Q: What does r2SCAN give for Zr2La2O5S2 [I4/mmm, #139]?
A: The average volume per atom is 18 A^3/atom.

Task: estimate the r²SCAN+rVV10 result for Tm3S4 [I4/mmm, #139].
Answer: average volume per atom 22 A^3/atom

Task: estimate the HSE06 result for ZnSi36C36 [P-3m1].
Answer: average volume per atom 10 A^3/atom

Q: What does r²SCAN+rVV10 give for GeSiH3 [P-3, #147]?
A: The average volume per atom is 13 A^3/atom.